Simulation summary

When an O vacancy with added 2 H near the interface of amorphous Al2O3 on amorphous InGaZn4O7 (0.2 Å into the amorphous Al2O3 from interface 1) is calculated with DFT-HSE06 (remark: one site in one model; one charge is only metastable; its depth differs with its charge; this method missed its lab check), the transition level above valence band of amorphous InGaZn4O7 (+2/+1) is 5.26 eV and the transition level above valence band of amorphous InGaZn4O7 (+2/0) is 2.93 eV.

When the reaction ZrBr3* → ZrBr2* + Br* on Si-terminated ZrSi2(021) (axes c < a < b) is calculated with harmonic transition-state theory on optB88-vdW//rev-vdW-DF2 (remark: the same calculation in rev-vdW-DF2 missed its lab check on barriers), the log10 of the forward rate constant in s⁻¹ (200 °C) is 5.4, the log10 of the forward rate constant in s⁻¹ (300 °C) is 6.7, the log10 of the forward rate constant in s⁻¹ (400 °C) is 7.6 and the log10 of the backward rate constant in s⁻¹ (300 °C, per site at unit coverages) is 6.3.

We ran optB88-vdW//r²SCAN+rVV10 on the reaction O-H* + CoCp(CO)2 → O-Co(CO)2* + CpH (CoCp(CO)2 = dicarbonyl(cyclopentadienyl)cobalt) on amorphous SiO2 with 4.1 OH per 100 Å² of surface (A = 1.45 nm² per cell) (remark: r2SCAN+rVV10 missed its lab check on barriers; a lower path may exist; one patch of a glass that a learned potential made; other bonds change too; the slab has a lower form) and found that its activation barrier (from the adsorbed state) is 1.92 eV and its transition-state energy (relative to the separated reactants) is 0.80 eV.

When a Cl atom (bonded to 2 Al of the surface) of reacted HfCl4 (split into Cl3Hf (on F and O) and Cl (on Al)) on a-Al2O3 (7.2 F/nm²) (adsorbate coverage of 0.90 per nm²) is calculated with r²SCAN ΔSCF on r²SCAN+rVV10 geometries (remark: its lab check passed, but had no case like this; one small patch, and a learned potential made the glass; the surface is metastable, as it has a lower form; other products may be lower), the core-level Cl 2p3/2 binding energy (from the vacuum level of the adsorbate-free surface, calibrated to one measured line) is 205.79 eV.